At the rev-vdW-DF2//r2SCAN+rVV10 level, the reaction Si-H* + TaCl5 → Si-TaCl4* + HCl (ligand exchange on a hydrogen-ended surface) on H-terminated Si(100)-(2×1) with one H per dimer atom (1.18 nm² cell) (remark: not checked against measurements) shows an activation barrier (from the adsorbed state) of 1.29 eV, a transition-state energy (relative to the separated reactants) of 0.51 eV, a reverse barrier (from the adsorbed products) of 0.18 eV and an overall barrier (largest rise from any state to a later one, desorption included) of 1.29 eV.
At the rev-vdW-DF2//r2SCAN+rVV10 level, the reaction SiH2* → SiH* + H* (decomposition of an adsorbed fragment; the group's H moves to a surface Ge atom that is bonded to its site) bridging neighbouring atoms of two dimers in one row (Ge and Ge) on otherwise clean Ge(001) surface in its 2×1 reconstruction under +1.5% in-plane strain (2.64 nm² cell) (remark: r2SCAN+rVV10 missed its lab check on barriers; a state with two lone dangling bonds may have a lower, spin-polarized form) shows an activation barrier of 0.75 eV and a reverse barrier of 0.64 eV.
According to HSE06-D3(BJ)//r2SCAN+rVV10, the etch step (*Ge)(*GeH)(*Si)Si(OH) + HF(g) + H2O(g) → (*Ge)(*GeH)(*Si)SiF + H2O(g) + H2O(g) (HF replacing OH, with H2O as the proton's relay) on Si$_{0.5}$Ge$_{0.5}$(100) with each Si–Ge dimer capped by OH at Si and H at Ge, alternating sides along the row (at the Si that starts bonded to O at 1.66, Si at 2.36, Ge at 2.40 and Ge at 2.47 Å, whose 1.66 Å bond breaks, 1.22 nm² cell) (remark: r2SCAN+rVV10 missed its lab check on barriers; one random arrangement of the alloy; the saddle covers only part of the step) has an activation barrier (from the adsorbed state) of 0.61 eV, a transition-state energy (relative to the separated reactants) of -0.61 eV, a reverse barrier (from the adsorbed products) of 0.46 eV and an overall barrier (largest rise from any state to a later one, desorption included) of 0.87 eV.
At the rev-vdW-DF2//r2SCAN+rVV10 level, the etch step SF6(g) → 2 F (each on 2 Cu) + SF4 (on 1 Cu), where the SF4 is held only through its F, with no bond from its S to the surface (SF6 breaking its S-F bond) on (110)-oriented copper with a clean surface (1.08 nm² cell) (remark: not checked against measurements) shows an activation barrier (from the adsorbed state) of 0.01 eV, a transition-state energy (relative to the separated reactants) of -0.15 eV, a reverse barrier of 2.80 eV and an overall barrier (largest rise from any state to a later one) of 0.01 eV.
At the RPBE//r2SCAN+rVV10 level, the reaction Ti(NMe2)4 → Ti(NMe2)3* + NMe2* (dissociative adsorption) on bare W(110) facet (1.13 nm² cell) (remark: r2SCAN+rVV10 missed its lab check on barriers) shows an activation barrier (from the adsorbed state) of 0.52 eV, a transition-state energy (relative to the separated reactants) of 0.42 eV and a reverse barrier of 0.26 eV.
According to RPBE//r2SCAN+rVV10, the etch step (*O)SiF3 + HF(g) → *OH + SiF4(g) (HF breaking the last Si-O back bond, with a neighbouring group of the surface as the proton's relay; once the site has reacted with 2 HF) on hydroxylated low-cristobalite SiO$_{2}$(101) with 4.9 non-geminal silanols per nm² (1.63 nm² cell) (remark: r2SCAN+rVV10 missed its lab check on barriers) has an activation barrier (from the adsorbed state) of 2.35 eV, a transition-state energy (relative to the separated reactants) of 1.92 eV and a reverse barrier (from the adsorbed products) of 2.28 eV.
According to optB88-vdW//r2SCAN+rVV10, the reaction O-H* + Si(nPr)(OMe)3 → O-Si(nPr)(OMe)2* + MeOH (Si(nPr)(OMe)3 = trimethoxy(propyl)silane) on model native oxide of Mo: a-MoO$_{3}$, 4.1 OH nm⁻² (1.46 nm² cell) (remark: r2SCAN+rVV10 missed its lab check on barriers; a lower path may exist; one patch of a glass that a learned potential made) has an activation barrier (from the adsorbed state) of 0.91 eV and a transition-state energy (relative to the separated reactants) of -0.30 eV.
According to RPBE//r2SCAN+rVV10, the etch step *AuCl + *Cl → AuCl2(g) (the Au is an adatom, and takes Cl from the terrace) on Au(111) with 3.4 Cl per nm² on its terrace (1.16 nm² cell) (remark: not checked against measurements; the saddle may be that of another motion) has an activation barrier of 0.07 eV and a reverse barrier (from the adsorbed products) of 0.84 eV.
According to rev-vdW-DF2//r2SCAN+rVV10, the reaction O-H* + ZnEt2 → O-ZnEt* + C2H6 (first ligand exchange) on hydroxylated m-HfO$_{2}$(-111), OH_t = 2.3 nm⁻² and OH_br = 2.3 nm⁻² (t = terminal, br = bridging) (1.31 nm² cell) (remark: r2SCAN+rVV10 missed its lab check on barriers; a higher saddle may lie on the way) has an activation barrier (from the adsorbed state) of 0.85 eV, a transition-state energy (relative to the separated reactants) of -0.18 eV, a reverse barrier (from the adsorbed products) of 1.37 eV and an overall barrier (largest rise from any state to a later one, desorption included) of 0.85 eV.
According to rev-vdW-DF2//r2SCAN+rVV10, the reaction O-H* + O-Hf(OH)3* → (O)2Hf(OH)2* + H2O (condensation; following O-H* + HfCl4 → O-HfCl3* + HCl and then O-HfCl3* + H2O → O-HfCl2(OH)* + HCl and then O-HfCl2(OH)* + H2O → O-HfCl(OH)2* + HCl and then O-HfCl(OH)2* + H2O → O-Hf(OH)3* + HCl; the grafted Hf is bonded to one O and two OH of the surface) on hydroxylated α-Al2O3(0001), with 15.3 bridging OH per nm² (1.37 nm² cell) (remark: not checked against measurements) has an activation barrier of 0.56 eV, a reverse barrier (from the adsorbed products) of 0.30 eV and an overall barrier (largest rise from any state to a later one, desorption included) of 1.56 eV.
According to HSE06-D3(BJ)//r2SCAN+rVV10, the reaction SiHCl3(g) → SiCl3* + H* (dissociative adsorption) at two neighbouring atoms of a step's edge (bare Si and bare Si) on 4H-SiC(000-1) with bilayer-height steps and H termination away from the reaction site (2.62 nm² cell) (remark: r2SCAN+rVV10 missed its lab check on barriers; a barrierless path may exist; a spin crossing wasn't calculated; a structure isn't fully relaxed; its electronic state is in doubt) has an activation barrier (from the adsorbed state) of 0.02 eV, a transition-state energy (relative to the separated reactants) of -0.58 eV, a reverse barrier of 2.91 eV and an overall barrier (largest rise from any state to a later one) of 0.02 eV.
At the ωB97M-V//r2SCAN+rVV10 level, the reaction O-H* + HfCl4 → O-HfCl3* + HCl (first ligand exchange) on hydroxylated monoclinic ZrO$_{2}$(001) with 7.5 bridging OH/nm² (1.07 nm² cell) (remark: r2SCAN+rVV10 missed its lab check on barriers; a higher saddle may lie on the way; a lower path may exist; the saddle covers only a later part of the step) shows an activation barrier (from the adsorbed state) of 1.36 eV, a transition-state energy (relative to the separated reactants) of -1.61 eV and a reverse barrier (from the adsorbed products) of 0.66 eV.